First-principles data

| Compound | Space group | Functional | Heat of formation [eV/atom] |
|---|---|---|---|
| orthorhombic Bi3Sb2Br15 | Cmc2_1 | r2SCAN+rVV10 | -0.74 |
| GdCuGaGe24Si32P5 | P1 | r2SCAN | 0.01 |
| La4Ni3O10 | Cmce | r2SCAN | -2.69 |
| orthorhombic VLiK2Se4 | Fddd | r2SCAN+rVV10 | -1.22 |
| orthorhombic Ag2Pt | Immm | r2SCAN+rVV10 | -0.01 |
| ZnWN2 | P63/mmc | r2SCANh | -0.42 |
| orthorhombic NiCoSi | Pnma | r2SCAN | -0.42 |
| triclinic In7MnZnAg7Te12Se4 | P1 | r2SCAN+rVV10 | -0.39 |